- CH3CH(CH2)CH3 on RuAl(110) with mixed Al/Ru termination, in-plane cell area 1.01 nm²: RPBE//rev-vdW-DF2 (remark: not checked against measurements; a forced packing, past saturation) average formation energy per adsorbate at a coverage of 5.9 nm⁻², relative to gas-phase CH4 and H2 4.80 eV, average formation energy per adsorbate at a coverage of 6.9 nm⁻², relative to gas-phase CH4 and H2 5.83 eV, average formation energy per adsorbate at a coverage of 7.9 nm⁻², relative to gas-phase CH4 and H2 7.08 eV
- an adlayer of Al(CH3) on Rh(100), 1.16 nm² cell: r2SCAN+rVV10//rev-vdW-DF2 (remark: not checked against measurements; at best metastable in rev-vdW-DF2; a forced packing, past saturation) mean formation energy per adsorbate at 11.2 per nm², against Al(s), CH4(g) and H2(g) -1.35 eV, mean formation energy per adsorbate at 12.0 per nm², against Al(s), CH4(g) and H2(g) -1.04 eV
- Al-terminated NiAl(100) with an adlayer of OH, in-plane cell area 1.0 nm²: optB88-vdW//rev-vdW-DF2 (remark: not checked against measurements) average formation energy per adsorbate at a coverage of 1.0 nm⁻², relative to gas-phase H2O and H2 -1.99 eV, average formation energy per adsorbate at a coverage of 4.0 nm⁻², relative to gas-phase H2O and H2 -2.01 eV, average formation energy per adsorbate at a coverage of 6.0 nm⁻², relative to gas-phase H2O and H2 -1.99 eV, average formation energy per adsorbate at a coverage of 8.0 nm⁻², relative to gas-phase H2O and H2 -1.92 eV, average formation energy per adsorbate at a coverage of 10.0 nm⁻², relative to gas-phase H2O and H2 -1.89 eV, average formation energy per adsorbate at a coverage of 12.1 nm⁻², relative to gas-phase H2O and H2 -1.89 eV
- atomic F adlayer on the Al/Cu-terminated θ-CuAl2(101) surface, in-plane cell area 1.41 nm²: rev-vdW-DF2 (remark: not checked against measurements; the surface itself rearranges; at best metastable in rev-vdW-DF2; may be far too high, as forms that rebuild the surface were set aside) ΔEf per adsorbate at 12.8 nm^-2 vs. F2(g), mean -4.24 eV
- OH adlayer on Al-terminated D0₂₃ ZrAl3(110), in-plane cell area 1.47 nm²: r2SCAN+rVV10//rev-vdW-DF2 (remark: not checked against measurements; lies above a mixture of thinner and denser layers in rev-vdW-DF2) average formation energy per adsorbate at a coverage of 4.1 nm⁻², relative to gas-phase H2O and H2 -1.63 eV
- an adlayer of MoCp on Si-terminated Mo5Si3(110), 1.01 nm² cell: rev-vdW-DF2 (remark: not checked against measurements; a forced packing, past saturation) mean formation energy per adsorbate at 5.0 per nm², against Mo(s), CH4(g) and H2(g) 5.64 eV
- an adlayer of CN on Al/Cu-terminated η2-CuAl(001) (axes b < c < a), 1.23 nm² cell: r2SCAN+rVV10//rev-vdW-DF2 (remark: not checked against measurements) average formation energy per adsorbate at a coverage of 0.8 nm⁻², relative to gas-phase CH4, NH3 and H2 2.21 eV, average formation energy per adsorbate at a coverage of 4.1 nm⁻², relative to gas-phase CH4, NH3 and H2 2.35 eV
- CH3O(ads) on Ir(100), in-plane cell area 1.19 nm²: optB88-vdW//rev-vdW-DF2 average formation energy per adsorbate at a coverage of 8.4 nm⁻², relative to gas-phase CH4, H2O and H2 0.83 eV, average formation energy per adsorbate at a coverage of 10.1 nm⁻², relative to gas-phase CH4, H2O and H2 1.07 eV
- Al-terminated Ni2Al3(10-11) with an adlayer of CH3O, in-plane cell area 1.21 nm²: RPBE//rev-vdW-DF2 (remark: not checked against measurements; the surface itself rearranges; may be far too high, as forms that rebuild the surface were set aside) average formation energy per adsorbate at a coverage of 11.6 nm⁻², relative to gas-phase CH4, H2O and H2 0.95 eV
- CH3O on CoSi2(110) with mixed Co/Si termination, in-plane cell area 1.21 nm²: rev-vdW-DF2 (remark: not checked against measurements; the surface itself rearranges; at best metastable in rev-vdW-DF2; lies above a mixture of thinner and denser layers in rev-vdW-DF2; may be far too high, as forms that rebuild the surface were set aside) average formation energy per adsorbate at a coverage of 12.4 nm⁻², relative to gas-phase CH4, H2O and H2 0.98 eV